compound & system & method & remark & intensity-weighted centroid of the harmonic frequencies [cm⁻¹] & harmonic freq. (deuterated, H → D) [cm⁻¹] \\
\hline
α-cristobalite SiO$_{2}$(101) surface with 4.9 single silanol groups per nm² & band of the bend of CH bonded to two C and Hf (the 6th highest in wavenumber of 6 such; 3 modes per cell) at the reacting site before the step O-Hf(C5H5)(NMe2)(OH)* + H2O → O-Hf(C5H5)(OH)2* + HNMe2 (earlier: HfCp(NMe2)3 binds at O-H and loses NMe2 as HNMe2, then H2O replaces the grafted group's NMe2 with OH, releasing HNMe2), in-plane cell area of 1.6 nm² & r²SCAN+rVV10 & such values missed their lab check in r2SCAN+rVV10 & 819 & 634 \\